According to LAK on r²SCAN geometries, an In atom (bonded to 6 O at 2.06 to 2.35 Å) in non-crystalline InGaZnO4 formed by cooling at 270 kelvin per picosecond (no defects, quench #2) (remark: such values missed their lab check, which had only other elements; a learned potential made the glass) has a nuclear quadrupole interaction constant C_Q(¹¹⁵In) of -237 MHz.